Crystal	Symmetry	Functional	Nearest-neighbour Zr–P distance [Å]	Nearest-neighbour Zr–Te distance [Å]
Zr6PTe2	P-62m	DFT (r2SCAN)	2.65	2.95